r2SCAN+rVV10 run on InMoS2 [P63/mmc, hexagonal] finished: average Bader charge of In = 0.24 e, average Bader charge of Mo = 1.28 e, average Bader charge of S = -0.76 e